First-principles data

According to r²SCAN, Y<sub>2</sub>GeMoO<sub>8</sub> (I-4) has a shortest Ge–O distance of 1.78 Å, a shortest Mo–O distance of 1.78 Å and a shortest Y–O distance of 2.32 Å.

According to r²SCAN, SrGe<sub>6</sub>N<sub>8</sub> (Imm2) has a shortest Ge–N distance of 1.79 Å and a shortest Sr–N distance of 2.66 Å.

According to r2SCAN+U, Ni<sub>2</sub>Ge<sub>3</sub>O<sub>8</sub> (C2/m) has a shortest Ge–O distance of 1.85 Å and a shortest Ni–O distance of 1.97 Å.

At the r2SCAN+rVV10 level, ordered SrSe<sub>0.75</sub>S<sub>0.25</sub> (R-3m) shows a shortest Sr–S distance of 3.04 Å and a shortest Sr–Se distance of 3.11 Å.

According to r²SCAN, Mg<sub>2</sub>V<sub>2</sub>O<sub>7</sub> (C2/m) has a shortest V–O distance of 1.69 Å and a shortest Mg–O distance of 2.05 Å.

According to r²SCAN, SrPdPt<sub>2</sub>O<sub>6</sub> (Cmmm) has a shortest Pt–O distance of 2.00 Å, a shortest Pd–O distance of 2.03 Å and a shortest Sr–O distance of 2.42 Å.

At the r2SCAN+rVV10 level, BaAgAuGeSe<sub>4</sub> (C2) shows a shortest Ge–Se distance of 2.35 Å, a shortest Au–Se distance of 2.46 Å, a shortest Ag–Se distance of 2.57 Å and a shortest Ba–Se distance of 3.36 Å.

At the r²SCAN level, SrRu<sub>2</sub>As<sub>2</sub> (I4/mmm) shows a shortest Ru–As distance of 2.41 Å and a shortest Sr–As distance of 3.37 Å.

According to r²SCAN, YSc<sub>2</sub>N<sub>3</sub> (P-3m1) has a shortest Sc–N distance of 2.29 Å and a shortest Y–N distance of 2.38 Å.

According to r2SCAN+U, MgVP<sub>4</sub>O<sub>12</sub> (C2/c) has a shortest P–O distance of 1.47 Å, a shortest Mg–O distance of 2.00 Å and a shortest V–O distance of 2.09 Å.

At the r²SCAN level, Ba<sub>2</sub>IrO<sub>6</sub> (P6<sub>3</sub>mc) shows a shortest Ir–O distance of 1.86 Å and a shortest Ba–O distance of 2.82 Å.

At the r²SCAN level, CsMgH3 (R-3m) shows a shortest Mg–H distance of 1.97 Å and a shortest Cs–H distance of 3.12 Å.

At the r²SCAN level, BiTa2O6F (Imma) shows a shortest Ta–O distance of 1.96 Å and a shortest Bi–F distance of 2.23 Å.

At the r²SCAN level, Tm2Cr2C3 (C2/m) shows a shortest Cr–C distance of 1.88 Å and a shortest Tm–C distance of 2.40 Å.

According to r2SCAN+U, ZnCoCr4O8 (F-43m) has a shortest Co–O distance of 1.97 Å, a shortest Zn–O distance of 1.97 Å and a shortest Cr–O distance of 1.99 Å.

According to r2SCAN+rVV10, Ba<sub>2</sub>YInS<sub>5</sub> (Cmc2<sub>1</sub>) has a shortest In–S distance of 2.40 Å, a shortest Y–S distance of 2.63 Å and a shortest Ba–S distance of 3.14 Å.

According to r²SCAN, NiAuF (Pmn2<sub>1</sub>) has a shortest Ni–F distance of 1.99 Å and a shortest Ni–Au distance of 2.60 Å.

At the r²SCAN level, Ba2AlTaO6 (Fm-3m) shows a shortest Al–O distance of 1.98 Å, a shortest Ta–O distance of 2.01 Å and a shortest Ba–O distance of 2.82 Å.

According to r2SCAN+rVV10, Fe2SeS (P4mm) has a shortest Fe–S distance of 2.29 Å and a shortest Fe–Se distance of 2.42 Å.

At the r²SCAN level, Ba<sub>3</sub>AgPdO<sub>6</sub> (R-3c) shows a shortest Pd–O distance of 2.02 Å, a shortest Ag–O distance of 2.40 Å and a shortest Ba–O distance of 2.69 Å.

At the r²SCAN level, Ba2Zn7F18 (P-1) shows a shortest Zn–F distance of 1.94 Å and a shortest Ba–F distance of 2.74 Å.

According to r²SCAN, ScAl(BO<sub>3</sub>)<sub>2</sub> (R-3) has a shortest B–O distance of 1.38 Å, a shortest Al–O distance of 1.92 Å and a shortest Sc–O distance of 2.14 Å.

At the r²SCAN level, SrZnO2 (P3121) shows a shortest Zn–O distance of 1.91 Å and a shortest Sr–O distance of 2.47 Å.

At the r²SCAN level, BeCN<sub>2</sub> (I-4m2) shows a shortest C–N distance of 1.22 Å and a shortest Be–N distance of 1.75 Å.